Simulation summary

r2SCAN meta-GGA predicts that Na3Y2NpS6 (No. 12) has a shortest Y–S bond length of 2.75 angstrom, a shortest Np–S bond length of 2.81 angstrom and a shortest Na–S bond length of 2.89 angstrom.
r2SCAN meta-GGA predicts that HfPd7Ge2 (No. 139) has a shortest Pd–Ge bond length of 2.51 angstrom, a shortest Hf–Pd bond length of 2.82 angstrom and a minimum Pd–Pd interatomic distance of 2.82 angstrom.
r2SCAN meta-GGA predicts that VPd6Sb (No. 123) has a minimum Pd–Pd interatomic distance of 2.74 angstrom, a shortest V–Pd bond length of 2.74 angstrom and a shortest Pd–Sb bond length of 2.80 angstrom.
r2SCAN meta-GGA gives V2PtC (R-3m) a shortest V–C bond length of 1.99 angstrom and a shortest V–Pt bond length of 2.74 angstrom.
r2SCAN meta-GGA gives Ti7Zn (No. 139) a minimum Ti–Ti interatomic distance of 2.87 angstrom and a shortest Ti–Zn bond length of 2.87 angstrom.
r2SCAN meta-GGA gives RbCaCoH6 (F-43m) a shortest Co–H bond length of 1.55 angstrom, a shortest Ca–H bond length of 2.68 angstrom and a shortest Rb–H bond length of 2.68 angstrom.
r2SCAN meta-GGA gives HfZr2Ni3PdAs4 (No. 6) a shortest Ni–As bond length of 2.35 angstrom, a shortest Pd–As bond length of 2.50 angstrom, a shortest Zr–As bond length of 2.61 angstrom and a shortest Hf–As bond length of 2.73 angstrom.
r2SCAN meta-GGA predicts that K2Ba2NpO6 (No. 12) has a shortest Np–O bond length of 2.06 angstrom, a shortest Ba–O bond length of 2.63 angstrom and a shortest K–O bond length of 2.71 angstrom.
r²SCAN+rVV10 gives K4P2S6 (No. 14) a shortest P–S bond length of 2.01 angstrom and a shortest K–S bond length of 3.12 angstrom.
r²SCAN+rVV10 predicts that Cs2AuTaSe4 (No. 70) has a shortest Ta–Se bond length of 2.42 angstrom, a shortest Au–Se bond length of 2.61 angstrom and a shortest Cs–Se bond length of 3.59 angstrom.
r2SCAN meta-GGA gives Zr5FeZn4 (P4/mmm) a shortest Zr–Fe bond length of 2.79 angstrom and a shortest Zr–Zn bond length of 2.87 angstrom.
r2SCAN meta-GGA predicts that Sc4ZrIn3 (No. 139) has a shortest Sc–In bond length of 3.11 angstrom and a shortest Sc–Zr bond length of 3.17 angstrom.
r²SCAN+rVV10 predicts that SnSe (P21/m) has a shortest Sn–Se bond length of 2.75 angstrom.
r2SCAN meta-GGA gives Sc2MnAl3 (No. 166) a shortest Mn–Al bond length of 2.64 angstrom and a shortest Sc–Al bond length of 3.06 angstrom.
r²SCAN+U predicts that InVCl2F (No. 123) has a shortest V–F bond length of 2.04 angstrom, a shortest V–Cl bond length of 2.54 angstrom and a shortest In–Cl bond length of 3.26 angstrom.
r²SCAN+rVV10 predicts that Ce4AsTe3 (No. 139) has a shortest Ce–As bond length of 2.99 angstrom and a shortest Ce–Te bond length of 3.17 angstrom.
r²SCAN+rVV10 predicts that Na2SrThCl8 (No. 10) has a shortest Na–Cl bond length of 2.68 angstrom, a shortest Th–Cl bond length of 2.68 angstrom and a shortest Sr–Cl bond length of 2.77 angstrom.
r²SCAN+rVV10 predicts that Na4Y3InSe8 (No. 166) has a shortest In–Se bond length of 2.80 angstrom, a shortest Y–Se bond length of 2.85 angstrom and a shortest Na–Se bond length of 2.98 angstrom.
r2SCAN meta-GGA predicts that ZrW14Mo (No. 65) has a minimum W–W interatomic distance of 2.71 angstrom, a shortest W–Mo bond length of 2.76 angstrom and a shortest Zr–W bond length of 2.76 angstrom.
r2SCAN meta-GGA predicts that Ca2Pt2In (No. 15) has a minimum Pt–Pt interatomic distance of 2.63 angstrom, a shortest Pt–In bond length of 2.71 angstrom and a shortest Ca–Pt bond length of 3.03 angstrom.
r2SCAN meta-GGA gives Ca2CeH8 (No. 71) a minimum H–H interatomic distance of 2.14 angstrom, a shortest Ce–H bond length of 2.24 angstrom and a shortest Ca–H bond length of 2.27 angstrom.
r2SCAN meta-GGA gives Hf3InCN (No. 164) a shortest Hf–C bond length of 2.22 angstrom, a shortest Hf–N bond length of 2.26 angstrom and a shortest Hf–In bond length of 3.07 angstrom.
r2SCAN meta-GGA gives K2ScIO6 (No. 166) a shortest I–O bond length of 1.88 angstrom, a shortest Sc–O bond length of 2.04 angstrom and a shortest K–O bond length of 2.68 angstrom.
r2SCAN meta-GGA predicts that Ba3Sr2Pd3 (No. 8) has a shortest Sr–Pd bond length of 3.01 angstrom and a shortest Ba–Pd bond length of 3.05 angstrom.
r2SCAN meta-GGA gives Ca4Ni5P5 (No. 63) a shortest Ni–P bond length of 2.17 angstrom and a shortest Ca–P bond length of 2.96 angstrom.
r2SCAN meta-GGA gives Fe2NiIr (No. 65) a shortest Fe–Ir bond length of 2.56 angstrom and a shortest Fe–Ni bond length of 2.56 angstrom.
r²SCAN+U predicts that Cs3Ca2PuCl9 (P-3m1) has a shortest Ca–Cl bond length of 2.70 angstrom, a shortest Pu–Cl bond length of 2.83 angstrom and a shortest Cs–Cl bond length of 3.87 angstrom.
r²SCAN+U predicts that NaCuOsO5 (No. 15) has a shortest Os–O bond length of 1.82 angstrom, a shortest Cu–O bond length of 1.90 angstrom and a shortest Na–O bond length of 2.36 angstrom.
r²SCAN+rVV10 gives FeTiTe2 (No. 53) a minimum Fe–Fe interatomic distance of 2.43 angstrom, a shortest Fe–Te bond length of 2.60 angstrom and a shortest Fe–Ti bond length of 2.63 angstrom.
r2SCAN meta-GGA gives La5Pb3 (No. 193) a shortest La–Pb bond length of 3.29 angstrom and a minimum La–La interatomic distance of 3.48 angstrom.
r²SCAN+U gives CaV2(PO4)2 (No. 15) a shortest P–O bond length of 1.52 angstrom, a shortest V–O bond length of 2.08 angstrom and a shortest Ca–O bond length of 2.29 angstrom.
r2SCAN meta-GGA predicts that RbNd(CO3)2 (No. 15) has a shortest C–O bond length of 1.27 angstrom, a shortest Nd–O bond length of 2.39 angstrom and a shortest Rb–O bond length of 2.89 angstrom.